First-principles data

We ran r²SCAN ΔSCF on an In atom (with a share of the trapped electrons; neighbours O at 2.16, 2.16, 2.32 and 2.52 Å; nearest metal Ga at 2.70 Å; 1.8 Å from the defect) at an O vacancy (charge 0; the missing O was bonded to 2 In and 1 Ga; nearest metals Ga at 1.6 Å, In at 1.8 Å, In at 2.4 Å, Ga at 3.4 Å and In at 3.6 Å) in InGaZnO₄ (amorphous, low density, 4.75 g/cm³) (remark: not checked against measurements; a learned potential made the glass) and found that its ΔBE(In 3d) relative to the In mean in the defect-free film is 0.14 eV.
When an In atom (neighbours O at 2.11, 2.14, 2.20, 2.20 and 2.23 Å; H at 1.90 Å; nearest metal In at 3.11 Å; 1.9 Å from the defect) at interstitial H (charge -1; as H on metal; nearest metals In at 1.9 Å, In at 2.0 Å, In at 2.8 Å, In at 2.8 Å and In at 3.3 Å) in In₂O₃ with an amorphous structure is calculated with r²SCAN ΔSCF (remark: not checked against measurements; a learned potential made the glass; usually not the lowest form at this charge; without the cell's charged background, about 0.2 eV higher per unit of positive charge), the ΔBE(In 3d) relative to the In mean in the defect-free film is -0.38 eV.
We ran LAK ΔSCF on r²SCAN geometries on an In atom (with a share of the trapped electrons; neighbours O at 2.13, 2.13 and 2.26 Å; nearest metal Zn at 2.71 Å; 2.75 Å from the defect) at interstitial H (charge -1; as a hydroxyl; nearest metals In at 2.5 Å, In at 2.6 Å, In at 2.8 Å, Zn at 2.8 Å and Ga at 3.0 Å) in In-Ga-Zn oxide (amorphous, 1:1:2 metal atomic ratio) (remark: not checked against measurements; a learned potential made the glass; metals trap two of the electrons, and in HSE06 such forms are almost never as stable as charge +1; includes a lasting rearrangement of the glass; without the cell's charged background, about 0.2 eV higher per unit of positive charge) and found that its ΔBE(In 3d) relative to the In mean in the defect-free film is -0.48 eV.
When an In atom (with a share of the trapped electrons; neighbours O at 2.15, 2.21, 2.23, 2.24 and 2.30 Å; nearest metal In at 2.90 Å; 4.12 Å from the defect) at interstitial H (charge -1; as a hydroxyl; nearest metals In at 2.6 Å, In at 2.6 Å, In at 2.7 Å, Ga at 2.8 Å and In at 2.8 Å) in In-Ga-Zn oxide (amorphous, 2:2:1 metal atomic ratio) is calculated with LAK ΔSCF on r²SCAN geometries (remark: not checked against measurements; a learned potential made the glass; it may ionize in a larger cell; metals trap two of the electrons, and in HSE06 such forms are almost never as stable as charge +1; without the cell's charged background, about 0.2 eV higher per unit of positive charge), the ΔBE(In 3d) relative to the In mean in the defect-free film is -0.61 eV.
When an In atom (neighbours O at 2.06, 2.16 and 2.20 Å; H at 1.70 Å; nearest metal Zn at 3.02 Å; 1.7 Å from the defect) at an O vacancy holding two H (charge 0; as two H on metals; the missing O was bonded to 3 In and 1 Ga; nearest metals Ga at 1.8 Å, In at 2.3 Å, In at 2.7 Å, In at 2.7 Å and In at 3.4 Å) in amorphous In-Ga-Zn oxide (In:Ga:Zn = 3:1:1) is calculated with r²SCAN ΔSCF (remark: not checked against measurements; a learned potential made the glass), the ΔBE(In 3d) relative to the In mean in the defect-free film is -0.07 eV.
When an In atom (bonded to 3 As at 2.55 to 2.56 Å; 4.2 Å from the defect's centre; 5.7 Å into the In0.5Ga0.5As from the interface) at O on As's site with added H (charge +2; 3.0 Å into the In0.5Ga0.5As from the interface) in a stack of As-terminated In₀.₅Ga₀.₅As(001)/Al₂O₃ heterostructure is calculated with PBEsol ΔSCF on HSE06 geometries (remark: atoms' shifts narrowly missed their lab check; one small model of the interface; the alloy is an ordered stand-in), the In 3d chemical shift relative to the same atom in the absence of the defect is 0.65 eV, the initial-state In 3d binding energy shift relative to the same atom in the defect-free structure is 0.72 eV and the final-state relaxation contribution to the In 3d BE shift vs. the same atom with no defect is -0.07 eV.
We ran r²SCAN ΔSCF on an In atom (with a share of the trapped electrons; neighbours O at 2.08, 2.11, 2.21 and 2.27 Å; nearest metal In at 3.03 Å; 2.26 Å from the defect) at an O vacancy holding one H (charge -1; as H on metal; the missing O was bonded to 2 In and 1 Ga; nearest metals In at 1.9 Å, Ga at 2.1 Å, In at 2.3 Å, Zn at 2.7 Å and Zn at 3.2 Å) in amorphous In-Ga-Zn oxide (In:Ga:Zn = 2:1:1) (remark: not checked against measurements; a learned potential made the glass; it may ionize in a larger cell; metals trap two of the electrons, and in HSE06 such forms are almost never as stable as charge +1; without the cell's charged background, about 0.2 eV higher per unit of positive charge) and found that its ΔBE(In 3d) relative to the In mean in the defect-free film is -0.61 eV.
When an In atom (neighbours O at 2.13, 2.18, 2.24, 2.27 and 2.27 Å; H at 1.84 Å; nearest metal Zn at 2.85 Å; 1.84 Å from the defect) at interstitial H (charge -1; as H on metal; nearest metals In at 1.8 Å, Zn at 2.2 Å, Zn at 2.5 Å, Zn at 3.2 Å and In at 3.3 Å) in In-Ga-Zn oxide (amorphous, 5:1:6 metal atomic ratio) is calculated with r²SCAN ΔSCF (remark: not checked against measurements; a learned potential made the glass; usually not the lowest form at this charge; without the cell's charged background, about 0.2 eV higher per unit of positive charge), the ΔBE(In 3d) relative to the In mean in the defect-free film is -0.53 eV.